Computed values

AM05 run on Ca2Ga4GeSn (space group Cmmm) (remark: doubtful: it includes the strain energy of another functional's geometry) finished: energy of mixing from CaGa2Sn and CaGa2Ge in the P4/mmm structure = 6.147 meV/atom
PET-MAD-S 1.6 (machine-learned potential) run on Ca4Ga8Ge3Sn (space group I4/mmm) (remark: doubtful: the cell and its end members may not have kept one structure) finished: energy of mixing from CaGa2Sn and CaGa2Ge in the P4/mmm structure = 0.859 meV/atom